crystal & space group & functional & energy relative to the Immm ordering [meV per atom] \\
\hline
SiGe₃O₈ & Pmmm & RPBE & 9.013 \\